Simulation summary

| Formula | Space group | Case | Functional | Remark | Maximum local magnetic moment (RPBE) [μ_B] |
|---|---|---|---|---|---|
| CuPr3Si2 | Pnma, #62 | compare: elements | RPBE | 4f moments left out | 0.20 |